Simulation summary

1. amorphous InGaZnO4 (cooled at 270 K/ps), O atom (bonded to 1 In and 2 Ga; 3.26 Å from the defect) at an O vacancy (charge +2; the missing O was bonded to 3 In and 1 Ga; nearest metals In at 2.0 Å, In at 2.2 Å, Ga at 2.8 Å, In at 2.8 Å and In at 3.5 Å): LAK on r2SCAN geometries (remark: such values missed their lab check; a learned potential made the glass; the structure isn't a minimum in HSE06; includes a lasting rearrangement of the glass) ¹⁷O C_Q 5.22 MHz
2. F substituting for Se in free-standing monolayer 1T-SnSe2: r2SCAN+rVV10 favoured charge state q for EF in the middle of the gap 1 e